Computed values

compound, space group, system, functional, remark, result
CH₂CC* → CHCC* + H* step on the Si-terminated IrSi(011) slab (axes b < a < c), -, -, r2SCAN+rVV10//rev-vdW-DF2, the same calculation in rev-vdW-DF2 missed its lab check, energy barrier for the surface reaction from the adsorbed initial state 1.41 eV
the reaction HN(CH3)2* → N(CH3)2* + H* on Mo/N-terminated β-Mo2N(001), -, -, RPBE//rev-vdW-DF2, -, energy barrier for the surface reaction from the adsorbed initial state 1.20 eV; ETS − E(gas-phase reactant) 0.65 eV
"aqueous conversion of [Zr(NO3)(OH)3(H2O)2] (octahedral, singlet, ligand bound by 1 O) to [Zr(NO3)(OH)3(H2O)3] (capped trigonal prismatic, singlet, ligand bound by 1 O)", -, "balanced by liquid water; ligand, in any protonation state: nitrate", ωB97M-V/SMD//B3LYP-D4 with 12 explicit outer waters and a learned potential's vibrations, not checked against measurements; unsure by about 10 kJ/mol, standard Gibbs free energy change at 25 °C 12.0 kJ mol⁻¹
CCH₂CH₂CCCH₂CHC on Ru(0001), -, -, RPBE//rev-vdW-DF2, the same calculation in rev-vdW-DF2 missed its lab check, ΔEf [CH₄(g)/H₂(g) reference] 9.03 eV
ZnInGaO4, R3m, Pb on Zn's site, hybrid DFT (HSE06), "spin-orbit coupling matters here, and is left out; a charge may not be stable; the host's gap may be too narrow", ε(2+/+) − Ev 2.04 eV; Ec − ε(2+/+) 1.00 eV; ε(+/0) − Ev 2.21 eV; donor ionization energy (+/0) 0.83 eV
gaseous IrI, -, name: iridium monoiodide, ωB97M-V without VV10//ωB97X-D3(BJ), not checked against measurements, average static electronic dipole polarizability 11.4 Å^3
N_S point defect in suspended monolayer 1T-SnS₂, -, -, r2SCAN+rVV10, not checked against measurements, neutral formation energy from N₂ gas and α-S 2.72 eV
gas-phase reaction WF6(NCMe) → WF6 + MeCN, -, NCMe: acetonitrile, ωB97M-V//PBE0-D3(BJ), this method missed its lab check; a ligand is only loosely held, bond dissociation enthalpy (BDE) at 298 K 4.4 kJ mol⁻¹; Gibbs free energy of reaction at 298 K and 1 bar -24 kJ mol⁻¹; Gibbs free energy of reaction at 500 K and 1 bar -49 kJ mol⁻¹; Gibbs free energy of reaction at 700 K and 1 bar -74 kJ mol⁻¹
beta′-AgZn, -, at the r2SCAN equilibrium geometry, LAK + Boltzmann transport with a constant mean free path, not checked against measurements, transverse orbital magnetoresistance Δρ/ρ at Bλ = 100 T nm (averaged over three axes) 0.55 %; transverse orbital magnetoresistance Δρ/ρ at Bλ = 1000 T nm (averaged over three axes) 15 %; orbital LMR at B × MFP = 100 T nm (mean of three axes) 0.15 %; orbital LMR at B × MFP = 1000 T nm (mean of three axes) 6.2 %
"Cl-substituted bixbyite In₂O₃(111) (initially bare, 1.7 O nm⁻² replaced, 2 Cl for each)", -, "reaction O(surface) + Cl2(g) → 2 Cl(surface) + 1/2 O2(g), cell area 1.78 nm²", rev-vdW-DF2//r2SCAN+rVV10, not checked against measurements, average ΔE of reaction over the coverage range from zero to the present coverage -2.01 eV
In-Ga-O in the amorphous phase (In:Ga at. ratio 1:1), -, "O atom (bonded to 2 In and 1 Ga; 3.24 Å from the defect) at interstitial H (charge +1; as a hydroxyl; nearest metals In at 2.7 Å, In at 2.7 Å, In at 2.9 Å, Ga at 2.9 Å and In at 3.0 Å)", LAK on r2SCAN geometries, such values missed their lab check; a learned potential made the glass, nuclear quadrupole coupling constant C_Q of ¹⁷O 4.96 MHz
amorphous InGaZnO_x (In/Ga/Zn molar ratio 2/1/1), -, "In atom (with a share of the trapped electrons; neighbours O at 2.14, 2.19, 2.22, 2.29 and 2.53 Å; nearest metal Zn at 2.85 Å; 1.84 Å from the defect) at an O vacancy (charge 0; the missing O was bonded to 3 In and 1 Zn; nearest metals In at 1.8 Å, In at 2.0 Å, Zn at 2.1 Å, In at 2.6 Å and Ga at 3.3 Å)", r2SCAN ΔSCF, not checked against measurements; a learned potential made the glass, In 3d core-level binding energy shift relative to the In average in the defect-free film -0.56 eV
C at the Σ5 (001) twist grain boundary in fcc Ir, -, one solute atom per 0.74 nm², DFT (r2SCAN), this method missed its lab check, "solute binding energy at the most stable site relative to an interstitial site in bulk Ir, negative if bound -1.10 eV"
epsilon-Au₃In, -, in the setting with a < b, RPBE + Boltzmann transport, the same calculation in r2SCAN missed its lab check, "λa at 295 K, electron mean free path from (ρλ)_a/ρph,a 7.54 nm; phonon-limited electron mean free path at 295 K along the b axis, calculated as ρλ divided by the phonon-limited resistivity 6.57 nm; c-axis electron mean free path at 295 K, ρλ/ρph 7.41 nm; a-axis electron mean free path at 295 K (current-weighted average) 7.92 nm; current-weighted electron mean free path along the b axis at 295 K 7.01 nm; current-weighted electron MFP along c at 295 K 7.77 nm"
amorphous In-Ga-Zn oxide (In:Ga:Zn = 4:2:3), -, "O atom (bonded to 3 In and 1 Zn; 3.67 Å from the defect) at interstitial H (charge +1; as a hydroxyl; nearest metals Ga at 2.4 Å, In at 2.7 Å, Ga at 2.8 Å, In at 2.8 Å and In at 2.8 Å)", DFT (r2SCAN), "not checked against measurements; a learned potential made the glass; without the cell's charged background, about 0.2 eV higher per unit of positive charge; with the core hole its sign may differ", initial-state contribution to the O 1s binding energy shift from the average over O atoms in the defect-free film -0.01 eV; initial-state chemical shift of the O 1s XPS binding energy from the same atom's defect-free value 0.05 eV
"near-interface As dangling bond back-bonded to one Al, one Ga and one In in Al₂O₃/As-terminated In₀.₅Ga₀.₅As(001)", -, "1.1 Å into the In0.5Ga0.5As from interface 1, the upper As-terminated (001) face of In0.5Ga0.5As against Al2O3, total charge 0, reaction: As-H → bare As + H on a nearby anion", DFT (r2SCAN), one path at one site in one model; not checked against measurements, activation barrier in the forward direction 0.84 eV
cubic AlAs, F4̄3m, "intrinsic-type stacking fault on the (111) plane, 2% biaxial tensile strain in the plane", HSE06 on r2SCAN geometries, not checked against measurements, fault energy per unit area 32.2 mJ/m²
beta-Ga2O3, C2/m, "Cl on O's site, charge +1, on the O site with 3 Ga at 1.84 to 1.94 Å, atom: Ga with 3 O at 1.80 to 1.81 Å and 1 Cl at 2.27 Å, 2.3 Å from the defect", HSE06 ΔSCF on r2SCAN geometries, "such values missed their lab check, which had only other elements", Ga 2p BE shift referenced to the same crystallographic site in the pristine host 0.97 eV; Ga 2p XPS chemical shift vs. the mean of all gallium sites in the defect-free crystal 1.02 eV
amorphous In-Ga-Zn oxide (In:Ga:Zn = 5:1:3), -, "In atom (bonded to 6 O at 2.16 to 2.28 Å), defect-free, quenched sample 1", DFT (r2SCAN), "such values missed their lab check, which had only other elements; a learned potential made the glass", ¹¹⁵In quadrupolar coupling constant C_Q -144 MHz; η (EFG) 0.23
TiCl₄ on the Ti-ended clean TiN(111) slab, -, "not dissociated, surface concentration 1.08E14 cm-2", r2SCAN+rVV10, "partly dissociated, with a bond stretched by over 18%; may include a change of the slab's magnetic state; the slab's magnetism is unchecked; the slab's magnetism is probably much exaggerated; at best metastable, as a reacted form is lower in r2SCAN+rVV10", "shortest Ti–Ti adsorbate–surface bond 2.51 Å; shortest interfacial Cl-Ti bond, adsorbate Cl to substrate Ti 2.52 Å; largest change in Ti-Cl bond length on adsorption 0.573 Å"
pristine molybdenum (110) substrate, -, "O atom (in C4H10AlO; bonded to C and Al, and to 2 Mo of the surface) of reacted AlMe2(OiPr) (split into C4H10AlO (on Mo) and CH3 (on Mo)), coverage 0.89 × 10¹⁴ cm⁻²", r2SCAN ΔSCF on r2SCAN+rVV10 geometries, "its lab check passed, but had no case like this; other products may be lower", "O 1s binding energy (referenced to the Fermi level, calibrated to one measured line) 532.09 eV"
baddeleyite-type HfO₂, -, "nearest-neighbor Zr_{Hf}–C_{O} pair, charge -2, on the O site with 4 Hf at 2.14 to 2.25 Å, atom: Zr with 6 O at 2.09 to 2.29 Å and 1 C at 2.10 Å, part of the defect", HSE06 ΔSCF on r2SCAN geometries, "such values missed their lab check, which had only other elements", Zr 3d binding energy minus that of zirconium substituting for hafnium in charge state 0 -1.81 eV
"bromine-modified NiSi(010) (initially bare, 7.1 adsorbed Br/nm², Pnma indexing with b as the smallest lattice constant)", -, "reaction Br(g) → Br(surface), cell area 1.13 nm²", rev-vdW-DF2//r2SCAN+rVV10, "not checked against measurements; a rebuilt layer, which a real surface needn't reach; the starting surface has a lower form", average ΔE of reaction over the coverage range from zero to the present coverage -2.93 eV
amorphous Si₃N₄ with 4.3 NH₂ and 4.3 NH per 100 Å² of surface, -, "full inhibitor layer of iodoethane (bound by EtI + H* → C2H5* + HI), 1.16 nm² supercell, coverage of 5.2 molecules/nm²", rev-vdW-DF2//r2SCAN+rVV10, r2SCAN+rVV10 missed its lab check on layers' densities and losses; one patch of a glass that a learned potential made; the full layer is unfavourable at 200 °C and 100 Pa; the slab has a lower form; this layer may not form, average reaction energy per molecule 0.22 eV; ΔE_rxn for re-adsorbing the most weakly bound molecule 0.46 eV
hydrogen-terminated silicon (100)-(2×1) with one hydrogen atom at each end of every dimer, -, "band of the Si-H stretch of SiH bonded to three Si (2 modes per cell) at the reacting site before the step Si-H* + MoO2Cl2 → Si-MoO2Cl* + HCl, simulation cell of 1.2 nm²", DFT (PBEsol), -, intensity-weighted average harmonic wavenumber 2095 cm-1
[Ni(OH)(H₂O)₅]²⁺ in aqueous solution, -, "six-coordinate octahedral, total spin 3/2", ωB97M-V/SMD//B3LYP-D4 with no outer waters, "a ligand is largely a radical, so the oxidation state is only formal", WBI(Ni–OH) 0.40; lowest Ni–O(H2O) WBI 0.17; max. WBI(Ni–OH2) 0.18
gaseous Mo(iPrCp)2H2, -, name: dihydridobis(isopropylcyclopentadienyl)molybdenum, ωB97M-V without VV10//ωB97X-D3(BJ), not checked against measurements, average static electronic dipole polarizability 31.5 Å^3
amorphous InGaZnO_x (In/Ga/Zn molar ratio 10/1/1), -, "O atom (neighbours In at 2.08 Å (which has 3 O), In at 2.16 Å (5 O), In at 2.18 Å (5 O), In at 2.60 Å (6 O); 2.26 Å from the defect) at an O vacancy (charge +1; the missing O was bonded to 3 In; nearest metals In at 1.7 Å, In at 2.1 Å, In at 2.7 Å, In at 3.0 Å and In at 3.5 Å)", LAK on r2SCAN geometries, not checked against measurements; a learned potential made the glass; the structure isn't a minimum in HSE06; this form is never the stable one in HSE06, ¹⁷O isotropic hyperfine coupling constant -39.0 MHz; smallest-magnitude principal component of the oxygen-17 hyperfine interaction -23.9 MHz; intermediate-magnitude principal value of the ¹⁷O hyperfine tensor -24.6 MHz; ¹⁷O hyperfine coupling Azz (largest-magnitude principal value) -68.4 MHz
Mg substituting for Al at the 180° domain wall on (101̄0) in wurtzite AlN, -, "IDB* (zigzag) domain wall, total defect charge q = -1, one per 93 Å² of wall area", HSE06 on r2SCAN+rVV10 geometries, "not checked against measurements; uncorrected for its images' field, which can attract the wall", energy of attraction between the defect and the domain wall (negative if they repel) 0.083 eV; magnitude of ΔE between the domains on either side of the wall 0.000 eV
ZrO2, Pca21, Sn on Zr's site, DD-RSH-CAM, this charge state isn't settled, "d_min(Sn–O), q = +2 1.97 Å; Δr(Sn) from the lattice site, q = +2 0.33 Å; d_min(Sn–O), q = 0 2.01 Å; Δr(Sn) from the lattice site, q = 0 0.12 Å; d_min(Sn–O), q = -2 2.18 Å; Δr(Sn) from the lattice site, q = -2 0.16 Å"
elementary step ZnCl₂* + * → ZnCl* + Cl* on Ni(111), -, -, harmonic transition-state theory on r2SCAN+rVV10//rev-vdW-DF2, the same calculation in rev-vdW-DF2 missed its lab check on barriers, "200 °C forward rate constant, log10(k/s⁻¹) 12.0; 300 °C forward rate constant, log10(k/s⁻¹) 12.1; 400 °C forward rate constant, log10(k/s⁻¹) 12.1; log10 of the backward rate constant in site⁻¹ s⁻¹ at 300 °C and unit coverages 8.0; reactive sticking coefficient at 300 °C (log10) 0.0"
the gas-phase silylation Ta((CH3)3CN)(N(CH3)2)3 + SiH4 → Ta((CH3)3CN)(N(CH3)2)2(SiH3) + HN(CH3)2, -, -, PW6B95-D3(BJ)//ωB97X-D3(BJ), not checked against measurements, activation enthalpy at 298 K relative to the separated reactants on the singlet surface 119.6 kJ mol⁻¹